Relaxed structures from a DFT study of the reaction Ge-O-H* + Sn(NMe2)4 → Ge-O-Sn(NMe2)3* + HNMe2 (next cycle's ligand exchange; following O-H* + GeCl4 → O-GeCl3* + HCl and then O-GeCl3* + H2O → O-GeCl2(OH)* + HCl and then O-GeCl2(OH)* + H2O → O-GeCl(OH)2* + HCl and then O-GeCl(OH)2* + H2O → O-Ge(OH)3* + HCl; the grafted Ge is bonded to one O of the surface) on α-cristobalite SiO2(101) with 4.9 single silanols per nm²

They can include metastable forms, forms that only their symmetry keeps from distorting, and reference structures, such as a clean host or a free molecule. Many lattices were held, and may come from another functional. Learned potentials proposed many of the starting structures, and made any amorphous part.

A slab (8 C, 1 Ge, 42 H, 4 N, 67 O, 32 Si and 1 Sn atoms), relaxed in r2SCAN+rVV10 with the first 40 atoms held:
155
Lattice="12.8567 0 0 -2.0524 12.6918 0 0 0 27.5" pbc="T T F"
H 7.08 2.814 6
H 3.353 5.987 6
H -0.375 9.16 6
H 8.755 12.333 6
H 1.73 0.184 6.474
H 10.859 3.357 6.474
H 7.132 6.53 6.474
H 3.405 9.703 6.474
O 5.86 1.102 7.332
O 2.133 4.275 7.332
O 11.262 7.448 7.332
O 7.535 10.621 7.332
Si 6.589 2.542 7.355
Si 2.862 5.715 7.355
Si -0.866 8.888 7.355
Si 8.264 12.061 7.355
Si 2.254 0.294 7.843
O 9.266 0.518 7.774
Si 11.383 3.467 7.843
O 5.539 3.691 7.774
Si 7.656 6.64 7.843
O 1.812 6.864 7.774
Si 3.929 9.813 7.843
O 10.942 10.037 7.774
O 0 2.816 7.898
O 9.129 5.989 7.898
O 5.402 9.162 7.898
O 1.675 12.335 7.898
Si 5.232 0.017 8.345
O 2.383 1.84 8.29
Si 1.505 3.19 8.345
O 11.512 5.013 8.29
Si 10.634 6.363 8.345
O 7.785 8.186 8.29
Si 6.907 9.536 8.345
O 4.058 11.358 8.29
O 7.806 2.577 8.414
O 4.078 5.75 8.414
O 0.351 8.923 8.414
O 9.48 12.096 8.414
Si 9.102 1.721 8.844
Si 5.382 4.896 8.849
Si 1.649 8.058 8.85
O 10.41 2.669 8.869
O 6.681 5.854 8.862
O 2.949 9.022 8.867
Si 10.779 11.239 8.856
O -0.771 12.19 8.868
O 1.573 3.824 9.824
O 10.686 7.018 9.818
O 6.937 10.199 9.819
O 5.187 0.605 9.856
O 8.849 1.154 10.335
O 1.463 7.405 10.316
O 5.238 4.327 10.352
O 10.57 10.677 10.357
O 9.291 5.309 11.216
O 5.463 8.551 11.204
O 0.211 2.134 11.282
Si 0.941 3.575 11.283
Si 10.046 6.739 11.265
Si 6.286 9.941 11.267
Si 4.631 0.47 11.369
O -0.126 4.759 11.571
O 8.998 7.915 11.619
O 1.78 11.769 11.56
O 3.671 1.71 11.739
O 5.285 11.147 11.66
Si 9.454 1.342 11.821
Si 1.97 7.635 11.836
O 10.919 0.689 11.892
Si 5.753 4.589 11.867
Si 11.082 10.861 11.884
O 7.212 3.945 12.126
O 3.452 7.035 12.075
O 2.089 9.216 12.109
O -0.307 10.219 12.056
O 9.588 2.895 12.241
O 5.903 6.166 12.198
Si 4.978 7.483 12.329
O -1.675 12.406 12.33
O 5.895 0.534 12.384
Si 12.418 1.113 12.363
O 2.089 3.681 12.414
Si 8.767 4.28 12.358
O 11.206 6.759 12.393
O 7.457 9.917 12.386
Si 1.228 10.535 12.452
Si -0.335 5.871 12.729
Si 8.776 9.052 12.748
Si 3.432 2.881 12.848
O 0.936 6.869 12.825
O 10.051 10.041 12.84
Si 5.113 12.312 12.767
O 8.473 0.566 12.853
O 4.694 3.896 12.853
O 12.425 1.876 13.784
O 9.02 4.955 13.826
O 5.151 8.173 13.8
O 1.431 10.748 14.032
H 9.949 4.954 14.111
O -0.672 5.099 14.131
H -0.394 4.169 14.156
H 6.051 8.163 14.155
O 8.447 8.348 14.185
O 4.836 11.671 14.247
O 3.198 2.34 14.343
H 8.739 7.433 14.287
H 4.772 10.708 14.294
H 8.116 12.364 14.341
H 12.068 1.374 14.604
H 3.84 1.695 14.711
H 9.582 11.489 14.797
O -0.423 12.577 15.144
H 3.275 12.569 15.061
C 8.755 12.082 15.184
H 9.693 1.827 15.295
O 4.507 0.275 15.408
Ge 1.125 11.793 15.394
H 1.627 0.785 15.583
H 11.125 10.387 15.725
N 11.317 0.606 15.832
H 8.148 11.457 15.856
C 10.201 1.486 16.206
H -0.105 3.078 16.163
H 1.588 3.579 16.15
H 10.562 2.368 16.743
H 9.454 0.982 16.836
C 0.814 3.09 16.753
C 10.97 10.053 16.752
H -1.24 9.182 16.917
H 9.926 9.726 16.863
O 1.12 10.886 16.878
N 1.24 1.728 17.059
H 0.209 11.009 17.272
Sn 12.646 0.319 17.41
H 3.245 2.234 17.4
H 0.641 3.701 17.653
N -1.505 11.108 17.698
C 2.427 1.707 17.908
H 2.757 0.678 18.087
H 2.267 2.194 18.883
C -1.574 10.617 19.076
H 8.484 11.715 19.06
N 11.748 0.743 19.186
H -0.828 9.823 19.206
H 9.625 0.529 19.276
H 10.3 10.192 19.333
H 10.906 2.7 19.386
C 10.556 0.003 19.549
H -0.177 2.603 19.457
C 11.757 2.085 19.728
H -1.358 11.419 19.784
H 8.471 12.519 20.635
H 11.709 2.05 20.827

A slab (8 C, 1 Ge, 42 H, 4 N, 67 O, 32 Si and 1 Sn atoms), relaxed in r2SCAN+rVV10 with the first 40 atoms held:
155
Lattice="12.8567 0 0 -2.0524 12.6918 0 0 0 27.5" pbc="T T F"
H 7.08 2.814 6
H 3.353 5.987 6
H -0.375 9.16 6
H 8.755 12.333 6
H 1.73 0.184 6.474
H 10.859 3.357 6.474
H 7.132 6.53 6.474
H 3.405 9.703 6.474
O 5.86 1.102 7.332
O 2.133 4.275 7.332
O 11.262 7.448 7.332
O 7.535 10.621 7.332
Si 6.589 2.542 7.355
Si 2.862 5.715 7.355
Si -0.866 8.888 7.355
Si 8.264 12.061 7.355
Si 2.254 0.294 7.843
O 9.266 0.518 7.774
Si 11.383 3.467 7.843
O 5.539 3.691 7.774
Si 7.656 6.64 7.843
O 1.812 6.864 7.774
Si 3.929 9.813 7.843
O 10.942 10.037 7.774
O 0 2.816 7.898
O 9.129 5.989 7.898
O 5.402 9.162 7.898
O 1.675 12.335 7.898
Si 5.232 0.017 8.345
O 2.383 1.84 8.29
Si 1.505 3.19 8.345
O 11.512 5.013 8.29
Si 10.634 6.363 8.345
O 7.785 8.186 8.29
Si 6.907 9.536 8.345
O 4.058 11.358 8.29
O 7.806 2.577 8.414
O 4.078 5.75 8.414
O 0.351 8.923 8.414
O 9.48 12.096 8.414
Si 9.103 1.72 8.848
Si 5.381 4.896 8.85
O 10.41 2.67 8.869
O 6.682 5.853 8.863
Si 1.649 8.059 8.853
O 2.949 9.021 8.867
Si 10.777 11.241 8.854
O -0.769 12.188 8.868
O 1.576 3.826 9.821
O 10.686 7.017 9.818
O 6.935 10.196 9.82
O 5.195 0.594 9.858
O 8.865 1.157 10.343
O 1.462 7.423 10.327
O 5.23 4.328 10.353
O 10.546 10.697 10.357
O 9.291 5.296 11.205
O 5.464 8.547 11.211
O 0.234 2.115 11.278
Si 0.944 3.566 11.276
Si 10.043 6.729 11.262
Si 6.286 9.938 11.269
Si 4.644 0.458 11.371
O -0.135 4.74 11.562
O 8.99 7.899 11.619
O 1.803 11.756 11.583
O 3.674 1.701 11.714
O 5.287 11.144 11.663
Si 9.465 1.339 11.834
O 10.937 0.703 11.912
Si 5.748 4.584 11.867
Si 1.962 7.637 11.853
Si 11.077 10.856 11.879
O -0.309 10.213 11.995
O 7.207 3.94 12.118
O 3.447 7.038 12.085
O 5.891 6.159 12.208
O 2.074 9.21 12.167
O 9.585 2.894 12.258
Si 4.975 7.483 12.337
O 5.91 0.547 12.382
Si 12.44 1.115 12.38
O 2.096 3.682 12.403
Si 8.761 4.278 12.355
O 11.203 6.743 12.391
O 7.462 9.912 12.383
O -1.67 12.393 12.368
Si 1.203 10.536 12.467
Si -0.341 5.85 12.724
Si 8.775 9.04 12.746
Si 3.431 2.867 12.822
O 0.932 6.845 12.828
O 10.059 10.018 12.831
Si 5.119 12.311 12.771
O 8.49 0.55 12.861
O 4.695 3.878 12.856
O 12.473 1.892 13.794
O 9.001 4.974 13.815
O 5.152 8.17 13.808
O 1.3 10.776 14.045
H -0.465 4.107 14.088
H 9.923 4.962 14.117
O -0.67 5.057 14.116
H 6.055 8.163 14.158
O 8.44 8.339 14.182
O 4.811 11.667 14.243
O 3.18 2.289 14.303
H 8.732 7.425 14.288
H 4.802 10.703 14.302
H 8.405 12.31 14.348
H 12.176 1.356 14.647
H 3.787 1.589 14.649
H 9.909 11.476 14.767
H 3.237 12.538 15.047
C 9.069 12.036 15.178
O 4.465 0.246 15.383
H 9.974 1.825 15.476
Ge 1.106 11.73 15.498
O -0.417 12.546 15.511
H 1.629 2.081 15.685
H -1.494 10.11 15.807
H 8.498 11.378 15.85
N 11.605 0.553 15.854
C 10.476 1.354 16.333
H -0.313 3.324 16.272
H 1.15 4.323 16.38
N 1.448 2.247 16.684
H 3.321 3.229 16.75
C 0.625 3.462 16.808
C 11.148 9.863 16.85
H 9.727 0.746 16.857
H 10.076 9.627 16.932
O 1.338 10.744 16.916
H 10.814 2.134 17.019
Sn 0.395 0.236 17.094
H -1.146 8.952 17.093
H 3.367 1.524 17.215
C 2.784 2.443 17.287
H 0.447 10.772 17.375
N -1.295 10.952 17.736
H 0.405 3.652 17.859
H 2.683 2.73 18.332
H 8.828 12.416 18.61
N 12.513 1.042 18.848
C -1.53 10.605 19.128
H 10.281 10.329 19.336
C 11.329 0.383 19.362
H -0.905 9.745 19.406
H 1.298 2.166 19.528
H 10.562 1.122 19.644
H -1.263 11.438 19.781
C 0.393 1.69 19.905
H 9.483 12.46 20.253
H -0.219 2.477 20.376
H 0.695 0.998 20.711

A slab (8 C, 1 Ge, 42 H, 4 N, 67 O, 32 Si and 1 Sn atoms), relaxed in r2SCAN+rVV10 with the first 40 atoms held:
155
Lattice="12.8567 0 0 -2.0524 12.6918 0 0 0 27.5" pbc="T T F"
H 7.08 2.814 6
H 3.353 5.987 6
H -0.375 9.16 6
H 8.755 12.333 6
H 1.73 0.184 6.474
H 10.859 3.357 6.474
H 7.132 6.53 6.474
H 3.405 9.703 6.474
O 5.86 1.102 7.332
O 2.133 4.275 7.332
O 11.262 7.448 7.332
O 7.535 10.621 7.332
Si 6.589 2.542 7.355
Si 2.862 5.715 7.355
Si -0.866 8.888 7.355
Si 8.264 12.061 7.355
Si 2.254 0.294 7.843
O 9.266 0.518 7.774
Si 11.383 3.467 7.843
O 5.539 3.691 7.774
Si 7.656 6.64 7.843
O 1.812 6.864 7.774
Si 3.929 9.813 7.843
O 10.942 10.037 7.774
O 0 2.816 7.898
O 9.129 5.989 7.898
O 5.402 9.162 7.898
O 1.675 12.335 7.898
Si 5.232 0.017 8.345
O 2.383 1.84 8.29
Si 1.505 3.19 8.345
O 11.512 5.013 8.29
Si 10.634 6.363 8.345
O 7.785 8.186 8.29
Si 6.907 9.536 8.345
O 4.058 11.358 8.29
O 7.806 2.577 8.414
O 4.078 5.75 8.414
O 0.351 8.923 8.414
O 9.48 12.096 8.414
Si 10.771 11.236 8.844
Si 9.11 1.72 8.851
O 10.409 2.678 8.864
Si 5.381 4.892 8.853
O 6.679 5.851 8.865
Si 1.651 8.066 8.856
O 2.954 9.021 8.867
O -0.774 12.183 8.87
O 5.237 0.618 9.848
O 1.529 3.818 9.833
O 10.68 7.044 9.798
O 6.924 10.189 9.825
O 8.949 1.143 10.35
O 10.481 10.631 10.311
O 5.218 4.304 10.351
O 1.473 7.501 10.364
O 9.258 5.327 11.171
Si 10.021 6.754 11.229
O 5.482 8.533 11.232
Si 4.62 0.398 11.325
O 0.171 2.128 11.308
Si 0.905 3.57 11.301
Si 6.286 9.94 11.281
O 1.764 11.683 11.355
O -0.139 4.761 11.628
O 8.965 7.923 11.579
O 3.632 1.624 11.682
O 5.291 11.144 11.68
Si 11.051 10.795 11.811
Si 9.469 1.372 11.869
Si 5.72 4.535 11.875
Si 1.95 7.692 11.9
O -0.342 10.121 11.869
O 10.926 0.728 12.112
O 7.201 3.943 12.129
O 3.431 7.096 12.138
O 9.597 2.94 12.229
O 5.826 6.11 12.219
O -1.628 12.346 12.204
Si 8.756 4.31 12.336
O 11.195 6.79 12.333
O 2.029 9.248 12.335
O 5.807 0.411 12.425
Si 12.483 1.049 12.396
O 2.091 3.63 12.401
Si 4.981 7.477 12.357
O 7.458 9.912 12.398
Si 1.124 10.589 12.364
Si 8.768 9.033 12.739
O 8.406 0.639 12.832
Si 3.405 2.775 12.807
Si -0.376 5.895 12.762
O 10.049 10.019 12.826
Si 5.115 12.3 12.803
O 4.688 3.769 12.855
O 0.922 6.873 12.853
O 9.024 5.033 13.781
O 5.202 8.121 13.838
O 0.994 11.207 13.847
O -0.16 1.609 13.902
H 9.956 5.001 14.065
H 6.118 8.275 14.108
H 0.757 1.726 14.189
O -0.773 5.204 14.155
H 8.661 7.327 14.169
O 8.467 8.276 14.156
O 3.069 2.15 14.262
O 4.995 11.727 14.311
H 4.525 10.891 14.511
H 0.05 8.447 14.573
H 3.676 1.5 14.675
H 2.233 5.953 14.817
H 3.889 6.563 14.92
H 11.259 7.89 14.946
H -1.24 9.622 14.88
H -0.394 5.365 15.089
H 5.566 0.09 15.182
C -0.837 8.649 15.182
O 3.162 10.058 15.3
Ge 1.863 11.248 15.376
O 4.644 0.155 15.492
C 3.017 6.268 15.509
H 2.87 9.124 15.454
H 3.316 5.409 16.129
H 0.093 3.324 16.271
N 2.58 7.423 16.31
H 1.618 4.166 16.55
H 10.854 4.431 16.613
N -0.49 8.678 16.606
N -0.123 5.368 16.672
H 4.549 8.002 16.742
H 0.342 10.141 16.684
O 0.776 11.054 16.709
C 0.581 4.096 16.878
H 10.793 6.179 16.887
C 11.342 5.265 17.131
Sn 0.746 7.167 17.239
H 10.335 8.344 17.197
H 10.886 10.025 17.233
C 3.626 7.773 17.286
C 11.194 8.991 17.427
H 3.342 8.669 17.845
H 0.561 3.764 17.925
H 3.844 6.962 17.998
H 11.26 5.086 18.213
H -1.426 8.89 18.488
H 0.934 9.49 19.147
N 0.738 7.39 19.256
H 0.743 5.324 19.651
C 1.166 8.659 19.821
H 2.247 8.692 20.037
C 1.097 6.26 20.092
H 2.183 6.168 20.263
H 0.638 8.841 20.768
H 0.62 6.359 21.077

A slab (8 C, 1 Ge, 42 H, 4 N, 67 O, 32 Si and 1 Sn atoms), relaxed in r2SCAN+rVV10 with the first 40 atoms held:
155
Lattice="12.8567 0 0 -2.0524 12.6918 0 0 0 27.5" pbc="T T F"
H 7.08 2.814 6
H 3.353 5.987 6
H -0.375 9.16 6
H 8.755 12.333 6
H 1.73 0.184 6.474
H 10.859 3.357 6.474
H 7.132 6.53 6.474
H 3.405 9.703 6.474
O 5.86 1.102 7.332
O 2.133 4.275 7.332
O 11.262 7.448 7.332
O 7.535 10.621 7.332
Si 6.589 2.542 7.355
Si 2.862 5.715 7.355
Si -0.866 8.888 7.355
Si 8.264 12.061 7.355
Si 2.254 0.294 7.843
O 9.266 0.518 7.774
Si 11.383 3.467 7.843
O 5.539 3.691 7.774
Si 7.656 6.64 7.843
O 1.812 6.864 7.774
Si 3.929 9.813 7.843
O 10.942 10.037 7.774
O 0 2.816 7.898
O 9.129 5.989 7.898
O 5.402 9.162 7.898
O 1.675 12.335 7.898
Si 5.232 0.017 8.345
O 2.383 1.84 8.29
Si 1.505 3.19 8.345
O 11.512 5.013 8.29
Si 10.634 6.363 8.345
O 7.785 8.186 8.29
Si 6.907 9.536 8.345
O 4.058 11.358 8.29
O 7.806 2.577 8.414
O 4.078 5.75 8.414
O 0.351 8.923 8.414
O 9.48 12.096 8.414
Si 9.105 1.721 8.847
O 10.41 2.673 8.868
Si 5.381 4.895 8.851
O 6.681 5.852 8.863
Si 1.649 8.061 8.853
O 2.951 9.02 8.867
Si 10.779 11.239 8.855
O -0.771 12.19 8.867
O 5.22 0.62 9.845
O 1.55 3.816 9.828
O 10.683 7.016 9.818
O 6.923 10.19 9.823
O 8.885 1.151 10.341
O 1.45 7.442 10.332
O 5.22 4.331 10.356
O 10.565 10.681 10.357
O 9.258 5.314 11.203
O 5.448 8.534 11.211
Si 4.6 0.438 11.325
O 0.158 2.128 11.283
Si 0.903 3.562 11.281
Si 10.024 6.74 11.257
Si 6.261 9.932 11.267
O 1.737 11.732 11.411
O -0.146 4.758 11.579
O 8.981 7.925 11.596
O 3.627 1.679 11.665
O 5.257 11.138 11.654
Si 9.437 1.351 11.848
Si 5.721 4.573 11.878
Si 1.937 7.655 11.863
Si 11.058 10.858 11.89
O 10.898 0.702 12.008
O 7.187 3.945 12.131
O 3.418 7.051 12.093
O -0.335 10.209 12.083
O 5.846 6.145 12.237
O 2.053 9.227 12.191
O 9.566 2.91 12.253
Si 4.948 7.483 12.347
O -1.679 12.4 12.345
O 5.813 0.475 12.401
Si 12.42 1.117 12.412
O 2.061 3.644 12.406
Si 8.741 4.293 12.357
O 11.175 6.752 12.395
O 7.427 9.911 12.389
Si 1.202 10.579 12.422
Si -0.366 5.867 12.738
Si 8.747 9.045 12.739
O 8.403 0.59 12.838
Si 3.4 2.828 12.796
O 4.67 3.829 12.847
O 0.902 6.87 12.832
O 10.012 10.049 12.836
Si 5.072 12.299 12.766
O -0.29 1.838 13.839
O 8.989 4.993 13.814
O 5.123 8.188 13.809
O 1.435 11.011 13.945
H 9.91 4.975 14.119
O -0.714 5.104 14.139
H -0.395 4.191 14.213
H 6.018 8.166 14.176
O 8.421 8.318 14.164
O 3.147 2.192 14.26
H 8.707 7.4 14.256
H 4.762 10.696 14.302
O 4.838 11.658 14.252
H 10.08 0.173 14.609
H 12.262 1.319 14.736
H 3.886 1.714 14.697
H 9.257 11.608 14.817
H 1.765 0.838 14.897
H -1.591 10.518 15.109
H 3.369 12.624 15.141
C 8.685 12.38 15.338
O 1.721 0.022 15.431
O 4.613 0.335 15.513
Ge 1.229 11.867 15.455
H 10.291 2.284 15.708
N 11.648 0.691 15.92
H -1.046 9.009 15.853
H 10.102 9.482 15.959
C 11.132 9.865 15.974
H 8.041 11.906 16.09
C 10.859 1.787 16.506
H 1.335 2.509 16.658
O 1.207 10.805 16.809
H 11.521 2.524 16.97
H 0.214 10.709 17.056
H 2.884 1.822 17.177
N -1.394 10.577 17.209
H 10.147 1.433 17.264
C 1.908 2.187 17.533
Sn 10.772 12.532 17.451
H 8.615 10.536 18.097
H 2.098 3.075 18.152
N 1.175 1.211 18.314
H -0.764 8.908 18.304
H 10.352 9.219 18.444
C -1.521 9.7 18.374
H 7.422 11.732 18.632
C 8.397 11.273 18.876
N 9.457 12.249 18.984
H 2.881 0.213 19.15
H -1.352 10.258 19.297
C 1.949 0.722 19.447
H 10.257 1.104 19.742
H 8.263 10.721 19.821
H 1.351 0.027 20.045
C 11.213 0.591 19.951
H 12.003 1.345 19.96
H 2.223 1.565 20.096
H 11.132 0.166 20.964

A slab (8 C, 1 Ge, 42 H, 4 N, 67 O, 32 Si and 1 Sn atoms), relaxed in r2SCAN+rVV10 with the first 40 atoms held:
155
Lattice="12.8567 0 0 -2.0524 12.6918 0 0 0 27.5" pbc="T T F"
H 7.08 2.814 6
H 3.353 5.987 6
H -0.375 9.16 6
H 8.755 12.333 6
H 1.73 0.184 6.474
H 10.859 3.357 6.474
H 7.132 6.53 6.474
H 3.405 9.703 6.474
O 5.86 1.102 7.332
O 2.133 4.275 7.332
O 11.262 7.448 7.332
O 7.535 10.621 7.332
Si 6.589 2.542 7.355
Si 2.862 5.715 7.355
Si -0.866 8.888 7.355
Si 8.264 12.061 7.355
Si 2.254 0.294 7.843
O 9.266 0.518 7.774
Si 11.383 3.467 7.843
O 5.539 3.691 7.774
Si 7.656 6.64 7.843
O 1.812 6.864 7.774
Si 3.929 9.813 7.843
O 10.942 10.037 7.774
O 0 2.816 7.898
O 9.129 5.989 7.898
O 5.402 9.162 7.898
O 1.675 12.335 7.898
Si 5.232 0.017 8.345
O 2.383 1.84 8.29
Si 1.505 3.19 8.345
O 11.512 5.013 8.29
Si 10.634 6.363 8.345
O 7.785 8.186 8.29
Si 6.907 9.536 8.345
O 4.058 11.358 8.29
O 7.806 2.577 8.414
O 4.078 5.75 8.414
O 0.351 8.923 8.414
O 9.48 12.096 8.414
Si 5.385 4.896 8.847
Si 10.774 11.236 8.847
Si 9.105 1.719 8.852
O 10.41 2.67 8.867
O 6.68 5.857 8.863
Si 1.65 8.064 8.857
O 2.951 9.024 8.865
O -0.773 12.187 8.87
O 10.684 7.062 9.786
O 6.951 10.221 9.806
O 5.197 0.599 9.858
O 1.526 3.78 9.85
O 8.881 1.154 10.349
O 10.518 10.638 10.324
O 5.258 4.318 10.35
O 1.487 7.473 10.356
O 9.367 5.307 11.191
Si 10.065 6.768 11.234
O 5.466 8.576 11.16
Si 6.293 9.965 11.248
Si 0.925 3.599 11.341
Si 4.633 0.465 11.365
O 0.176 2.17 11.444
O -0.094 4.818 11.625
O 8.97 7.906 11.58
O 5.293 11.167 11.641
O 1.753 11.781 11.551
O 3.686 1.726 11.714
Si 9.468 1.337 11.849
Si 11.074 10.794 11.833
O 10.93 0.675 11.946
Si 5.801 4.607 11.851
Si 1.987 7.694 11.882
O -0.312 10.139 11.924
O 7.266 3.993 12.124
O 3.475 7.1 12.117
O 9.614 2.895 12.25
O 5.917 6.188 12.156
O 2.095 9.265 12.24
O 11.254 6.869 12.313
Si 5.018 7.519 12.306
O -1.62 12.344 12.251
O 5.879 0.527 12.399
Si 12.438 1.022 12.423
O 2.131 3.7 12.425
Si 8.833 4.302 12.353
O 7.459 9.922 12.372
Si 1.158 10.568 12.446
Si 8.764 9.033 12.723
Si 3.481 2.907 12.81
O 4.75 3.905 12.85
Si -0.344 5.944 12.771
O 10.054 10.006 12.825
Si 5.109 12.312 12.77
O 8.462 0.57 12.863
O 0.969 6.909 12.873
O 9.114 5.016 13.796
O 5.288 8.21 13.762
O 12.495 1.5 13.965
H 10.06 5.026 14.05
O 1.117 10.9 14.014
O -0.803 5.257 14.137
H 6.213 8.191 14.057
O 8.411 8.29 14.137
H 8.691 7.365 14.204
O 4.786 11.628 14.221
O 3.289 2.325 14.318
H 4.937 10.677 14.295
H 2.8 5.992 14.516
H 0.181 0.943 14.552
H -0.149 8.302 14.632
H 4.007 1.765 14.69
H 2.123 1.196 14.976
H 2.707 8.651 14.95
H -0.411 5.244 15.117
H -1.349 9.502 15.137
H 3.267 12.432 15.14
H 11.113 7.781 15.229
O 1.752 0.369 15.359
C -0.932 8.512 15.365
Ge 1.024 11.905 15.45
O 4.534 0.218 15.47
C 3.203 6.01 15.539
H 4.285 6.178 15.461
H 3.063 5.023 15.983
C 3.015 8.393 15.977
H 4.108 8.476 16.015
H -0.091 3.058 16.339
H 1.478 3.854 16.432
N 2.629 7.049 16.383
H 10.73 4.313 16.455
N -0.198 5.136 16.595
N -0.372 8.512 16.719
H 2.595 9.14 16.654
H 0.49 9.982 16.708
C 0.469 3.852 16.847
O 0.869 10.909 16.849
H 10.762 6.034 16.869
C 11.26 5.075 17.039
Sn 0.807 6.865 17.211
H 11.108 9.889 17.503
H 10.601 8.204 17.713
C -1.384 8.876 17.713
H 0.525 3.613 17.917
H 11.164 4.809 18.1
H -0.944 8.881 18.713
H 3.076 7.452 19.018
N 1.11 6.751 19.204
H -0.852 6.165 19.696
C 2.282 7.396 19.766
H 2.072 8.416 20.131
C 0.031 6.615 20.159
H 2.661 6.812 20.617
H -0.278 7.578 20.601
H 0.337 5.961 20.989

A slab (8 C, 1 Ge, 42 H, 4 N, 67 O, 32 Si and 1 Sn atoms), relaxed in r2SCAN+rVV10 with the first 40 atoms held:
155
Lattice="12.8567 0 0 -2.0524 12.6918 0 0 0 27.5" pbc="T T F"
H 7.08 2.814 6
H 3.353 5.987 6
H -0.375 9.16 6
H 8.755 12.333 6
H 1.73 0.184 6.474
H 10.859 3.357 6.474
H 7.132 6.53 6.474
H 3.405 9.703 6.474
O 5.86 1.102 7.332
O 2.133 4.275 7.332
O 11.262 7.448 7.332
O 7.535 10.621 7.332
Si 6.589 2.542 7.355
Si 2.862 5.715 7.355
Si -0.866 8.888 7.355
Si 8.264 12.061 7.355
Si 2.254 0.294 7.843
O 9.266 0.518 7.774
Si 11.383 3.467 7.843
O 5.539 3.691 7.774
Si 7.656 6.64 7.843
O 1.812 6.864 7.774
Si 3.929 9.813 7.843
O 10.942 10.037 7.774
O 0 2.816 7.898
O 9.129 5.989 7.898
O 5.402 9.162 7.898
O 1.675 12.335 7.898
Si 5.232 0.017 8.345
O 2.383 1.84 8.29
Si 1.505 3.19 8.345
O 11.512 5.013 8.29
Si 10.634 6.363 8.345
O 7.785 8.186 8.29
Si 6.907 9.536 8.345
O 4.058 11.358 8.29
O 7.806 2.577 8.414
O 4.078 5.75 8.414
O 0.351 8.923 8.414
O 9.48 12.096 8.414
Si 5.382 4.896 8.844
Si 10.776 11.24 8.844
Si 9.104 1.716 8.851
O 10.409 2.67 8.867
O 6.681 5.853 8.864
Si 1.653 8.065 8.856
O 2.951 9.027 8.866
O -0.772 12.19 8.87
O 1.576 3.811 9.833
O 10.653 7.004 9.829
O 6.938 10.209 9.81
O 5.197 0.603 9.854
O 8.89 1.121 10.338
O 5.22 4.312 10.337
O 10.532 10.658 10.326
O 1.493 7.478 10.354
O 5.474 8.555 11.2
O 0.151 2.15 11.271
Si 0.926 3.569 11.284
O 9.286 5.322 11.289
Si 10.03 6.758 11.297
Si 6.291 9.949 11.259
Si 4.639 0.456 11.36
O -0.106 4.774 11.582
O 5.276 11.152 11.635
O 1.788 11.758 11.554
O 3.664 1.697 11.708
O 9.006 7.946 11.667
Si 9.467 1.314 11.84
Si 5.765 4.579 11.839
Si 11.09 10.829 11.829
Si 1.996 7.683 11.884
O -0.303 10.161 11.932
O 10.938 0.667 11.968
O 7.205 3.898 12.079
O 3.476 7.08 12.119
O 9.599 2.876 12.213
O 5.915 6.152 12.161
O -1.591 12.384 12.246
Si 12.46 1.061 12.338
Si 5.022 7.486 12.337
O 2.09 9.248 12.267
O 5.893 0.547 12.383
O 2.068 3.623 12.435
Si 8.752 4.244 12.379
O 11.229 6.777 12.391
O 7.454 9.934 12.375
Si 1.173 10.564 12.462
Si -0.318 5.892 12.732
Si 3.452 2.874 12.804
O 4.692 3.9 12.83
O 0.96 6.879 12.838
Si 8.774 9.09 12.803
O 10.061 10.085 12.827
Si 5.102 12.303 12.756
O 8.474 0.537 12.86
O -0.248 1.716 13.819
O 5.264 8.149 13.809
O 8.915 4.819 13.886
O 1.127 10.922 14.024
O -0.65 5.153 14.149
H 6.176 8.112 14.139
H 9.822 4.922 14.202
O 4.736 11.635 14.205
O 3.286 2.295 14.314
H -0.258 4.282 14.291
O 8.467 8.482 14.255
H 4.92 10.693 14.313
H -1.107 8.226 14.419
H 0.219 1.157 14.464
H 9.115 11.762 14.575
H 4.022 1.766 14.691
H 9.238 8.366 14.947
H 2.14 1.225 14.967
H -1.385 9.858 15.016
H 3.261 12.415 15.1
O 1.74 0.401 15.337
C -1.263 8.817 15.329
H 7.034 10.554 15.383
O 4.551 0.203 15.483
Ge 1.014 11.935 15.451
H 10.808 0.455 15.62
C 9.226 12.154 15.6
H 10.756 6.313 15.693
H 10.294 12.285 15.802
H -0.361 8.743 15.95
N 10.386 8.35 16.025
C 7.206 11.071 16.341
H 6.681 12.034 16.295
C 10.576 6.989 16.535
N 8.617 11.301 16.606
O 0.827 10.935 16.845
H 9.693 6.65 17.078
H 6.754 10.48 17.142
H 11.446 6.907 17.202
H 7.663 7.507 17.202
H -0.118 10.858 17.179
Sn 9.667 9.756 17.379
C 7.471 7.866 18.218
H 6.506 8.399 18.202
N -1.5 10.593 18.225
H 10.604 12.565 18.194
H -0.66 8.701 18.639
N 8.567 8.689 18.703
C -1.657 11.915 18.838
H 7.346 6.984 18.864
H -0.668 12.373 18.969
C -0.79 9.674 19.121
H 0.209 10.072 19.336
H 10.716 11.871 19.826
C 8.273 9.296 19.988
H 7.372 9.933 19.974
H -1.311 9.52 20.078
H 9.113 9.911 20.328
H 8.11 8.515 20.745
